Computed values

crystal  space group  theory  result
tetragonal Hf3Rh  P4/mmm, no. 123  DFT-r2SCAN  Hf–Rh nearest-neighbor distance 2.82 Å; first-neighbor distance r(Hf–Hf) 3.09 Å
K2SbF5  P21/c  DFT-r2SCAN  Sb–F nearest-neighbor distance 1.97 Å; K–F nearest-neighbor distance 2.58 Å
Ni24Pt5  I-43m  DFT-r2SCAN  first-neighbor distance r(Ni–Ni) 2.27 Å; Ni–Pt nearest-neighbor distance 2.47 Å
orthorhombic La6Pd2Sn  Immm, no. 71  DFT-r2SCAN  first-neighbor distance r(Pd–Pd) 2.84 Å; La–Pd nearest-neighbor distance 2.87 Å; La–Sn nearest-neighbor distance 3.28 Å
BaPtIn6  P4/mmm  DFT-r2SCAN  first-neighbor distance r(In–In) 2.80 Å; Pt–In nearest-neighbor distance 2.82 Å; Ba–In nearest-neighbor distance 3.67 Å
orthorhombic Y3WB7  Cmcm, no. 63  DFT-r2SCAN  first-neighbor distance r(B–B) 1.81 Å; W–B nearest-neighbor distance 2.33 Å; Y–B nearest-neighbor distance 2.65 Å
trigonal Tl2Y2Te3Se  P3m1, no. 156  r2SCAN+rVV10  Y–Se nearest-neighbor distance 2.90 Å; Y–Te nearest-neighbor distance 3.06 Å; Tl–Se nearest-neighbor distance 3.37 Å; Tl–Te nearest-neighbor distance 3.41 Å
C8H6F8N4O8  P21/c  r2SCAN+rVV10  H–N nearest-neighbor distance 1.02 Å; C–H nearest-neighbor distance 1.09 Å; C–O nearest-neighbor distance 1.20 Å; O–N nearest-neighbor distance 1.22 Å; C–F nearest-neighbor distance 1.35 Å
tetragonal Ir4Zn3Si  I4/mmm, no. 139  DFT-r2SCAN  Ir–Si nearest-neighbor distance 2.55 Å; Ir–Zn nearest-neighbor distance 2.55 Å
cubic Sc4CuAl12  Im-3m, no. 229  DFT-r2SCAN  Cu–Al nearest-neighbor distance 2.40 Å; first-neighbor distance r(Al–Al) 2.73 Å; Sc–Al nearest-neighbor distance 2.95 Å
C13H10ClFO3S2  P-1  r2SCAN+rVV10  C–H nearest-neighbor distance 1.08 Å; C–O nearest-neighbor distance 1.21 Å; C–F nearest-neighbor distance 1.34 Å; first-neighbor distance r(C–C) 1.37 Å; C–Cl nearest-neighbor distance 1.72 Å; C–S nearest-neighbor distance 1.72 Å
tetragonal MnFe2Ir  I4/mmm, no. 139  DFT-r2SCAN  first-neighbor distance r(Fe–Fe) 2.60 Å; Mn–Ir nearest-neighbor distance 2.60 Å
tetragonal Rh4AuZnGa2  P4/mmm, no. 123  DFT-r2SCAN  Rh–Ga nearest-neighbor distance 2.59 Å; Rh–Zn nearest-neighbor distance 2.59 Å; Rh–Au nearest-neighbor distance 2.68 Å
trigonal Rb3BaMg2H9  P-3m1, no. 164  DFT-r2SCAN  Mg–H nearest-neighbor distance 1.94 Å; Ba–H nearest-neighbor distance 2.55 Å; Rb–H nearest-neighbor distance 2.88 Å
triclinic C8H18N2O4  P-1, no. 2  r2SCAN+rVV10  H–N nearest-neighbor distance 1.06 Å; C–H nearest-neighbor distance 1.09 Å; C–O nearest-neighbor distance 1.26 Å
orthorhombic Ag4BrCl2F  Pmn21, no. 31  r2SCAN+rVV10  Ag–F nearest-neighbor distance 2.29 Å; Ag–Cl nearest-neighbor distance 2.42 Å; Ag–Br nearest-neighbor distance 2.70 Å